First-principles data

Within r2SCAN-D4/SMD//B3LYP-D4, the aqueous cleavage of the Nb-N bond of NbO(OH)2-NHNbO(OH)2 (a cluster model of the oxidised surface of a nitride of Nb) by OH⁻ (3 further explicit waters, etchant at 1 mol/L, hydrolysis) (remark: this method missed its lab check; the change with temperature is unreliable; the metal has fewer neighbors than in many solids, so may react far more easily than its film; the metal may hold too few waters; ωB97M-V's barriers on metals are below measured ones; forms with a further bridge, which can be much lower, were left out) is found to have a log10 of the Eyring rate constant per bond (s⁻¹) at 80 °C and 1 M etchant of 9.2.
Within PBE0-D3(BJ)/SMD//B3LYP-D4, the aqueous cleavage of the Si-H bond of Si(GeH3)3-H (a cluster model of SiGe) by acid hydrolysis with H3O⁺ (3 further explicit waters, etchant at 1 mol/L, direct path with no adduct) (remark: this method missed its lab check; the change with temperature is unreliable; probably too high, as the hydronium must stay beside the bond) is found to have a log10 of the Eyring rate constant per bond (s⁻¹) at 80 °C and 1 M etchant of -8.6 and a log10 of the Eyring rate constant per bond (s⁻¹) at 160 °C and 1 M etchant of -6.3.